Computed values

We ran PBE0-D3(BJ) on the gas-phase reaction AlBr3(PMe3) → AlBr3 + PMe3 (remark: this method missed its lab check) and found that its bond dissociation enthalpy at 298 K is 165.4 kJ/mol and its reaction entropy at 298 K and 1 bar is 163 J/(mol K).
We ran B3LYP-D4/C-PCM on the aqueous cleavage of the B-O bond of B(OH)2-OPO(OH)2 (a cluster model of borophosphosilicate glass) by OH⁻ (3 further explicit waters, etchant at 1 mol/L, associative path) (remark: this method missed its lab check) and found that its Gibbs energy rise at 25 °C (between the two points that set ωB97M-V's barrier) is 35.2 kJ/mol.
We ran LAK on r2SCAN geometries on an H atom (of a hydroxyl; nearest O at 0.984 and 1.59 Å; its O has Ga at 1.87 Å (which has 5 O), In at 2.18 Å (6 O)) at interstitial H (charge +1; as a hydroxyl; nearest metals Ga at 2.5 Å, Ga at 2.6 Å, In at 2.7 Å, Ga at 2.7 Å and In at 2.9 Å) in amorphous In-Ga-O with In:Ga = 1:2 (remark: such values missed their lab check, which had only other elements; a learned potential made the glass; includes a lasting rearrangement of the glass) and found that its quadrupole coupling C_Q of ²H is 0.222 MHz and its field-gradient asymmetry η is 0.12.
When F_O in amorphous In-Ga-Zn-O (In:Ga:Zn = 3:2:1) (at an O site originally bonded to Ga at 1.88 Å, Zn at 1.98 Å, In at 2.36 Å, In at 2.58 Å, Fermi level at the conduction band minimum, against ½F2 and ½O2) is calculated with HSE06 (relaxed in HSE06) (remark: a learned potential made the glass; not checked against measurements; one site in one model), the formation energy (charge +1) is -0.75 eV.
When an O atom (bonded to 1 In and 2 Ga; 3.95 Å from the defect) at interstitial H (charge -1; as H on metal; nearest metals Zn at 1.7 Å, Zn at 1.7 Å, Zn at 2.4 Å, Zn at 3.1 Å and In at 3.1 Å) in amorphous multicomponent oxide with In, Ga and Zn cations in a mole ratio of 1:3:2 is calculated with r²SCAN (remark: such values missed their lab check; a learned potential made the glass; usually not the lowest form at this charge), the quadrupole coupling C_Q of ¹⁷O is 5.10 MHz and the field-gradient asymmetry η is 0.59.
We ran optB88-vdW//rev-vdW-DF2 on the reaction cyclo[CH(O)CHCHCHCHCH]* → cyclo[CCHCH(O)CHCHCH]* + H* on Ir(111) (remark: not checked against measurements) and found that its reaction energy (each species adsorbed separately) is 0.60 eV.
We ran RPBE-D3(0) on r2SCAN+rVV10 geometries on one F atom on unsupported defective graphene (single C vacancy) (remark: r2SCAN+rVV10 missed the one such barrier measured; partly strain, at r2SCAN+rVV10's lattice constant) and found that its energy relative to the free atom (at the transition state for passing through) is -1.31 eV and its energy relative to ½ F2 (at the transition state for passing through) is -0.33 eV.
When the elementary step RhCl$_2$* + * → RhCl* + Cl* on Rh(211) is calculated with optB88-vdW//rev-vdW-DF2 (remark: the same calculation in rev-vdW-DF2 missed its lab check), the activation barrier from the adsorbed reactant is 0.15 eV.
We ran r²SCAN on germanium (space group Fd$\bar{3}$m) (in tension along [211], other stresses relaxed) and found that its strain energy (at 15% tensile strain) is 167.7 meV/atom, its strain energy (at 17.5% tensile strain) is 215.5 meV/atom, its strain energy (at 20% tensile strain) is 264.4 meV/atom and its strain energy (at 22.5% tensile strain) is 312.7 meV/atom.
We ran ωB97M-V//ωB97X-D3(BJ) on the gas-phase dissociation BCl2(dmae) → BCl2 + dmae (dmae: 2-dimethylaminoethoxo) (remark: not checked against measurements) and found that its bond dissociation energy at 0 K is 6.44 eV.
We ran PBEsol (partly with r2SCAN force constants) + T-matrix and Boltzmann transport on a K interstitial in silicon-I (charge +1, no free-carrier scattering, 1e20 defects/cm³) (remark: the same calculation in r2SCAN missed its lab check on dopants that give free carriers) and found that its lattice thermal conductivity at 200 K is 118 W/(m K), its lattice thermal conductivity at 400 K is 57.8 W/(m K) and its lattice thermal conductivity at 600 K is 39.4 W/(m K).
We ran r2SCAN-D4//ωB97X-D3(BJ) on the product complex of the gas-phase ligand exchange Cu(iPr-amd) + Zn(C2H5)2 → Cu(C2H5) + Zn(iPr-amd)(C2H5) (singlet; iPr-amd: N,N'-diisopropylacetamidinate) (remark: not checked against measurements) and found that its enthalpy at 298 K relative to the separated reactants is -215.0 kJ/mol.